Formula	Space group	Case	Functional	Remark	Result
TaCoGe	Pnma	-	OFR2	-	mean density of states in a window of roughly ±0.4 eV centred on EF 0.521 states/eV per atom
Ti4TaRu5	P4/mmm	-	HSE06	doubtful	mean density of states in a window of roughly ±0.2 eV centred on EF 0.245 states/eV per atom
SiSn	C2	neutral missing silicon atom (site 1 of 3), simulation box of 30 atoms	PBEsol	-	theoretical HOMO-LUMO energy gap ΔEHL 0.000 eV
Ta2NbIn2S6	C2	substitutional chlorine impurity at the sulfur site, 1 out of 18	r2SCAN	-	mean density of states in a window of roughly ±0.4 eV centred on EF 0.203 states/eV per atom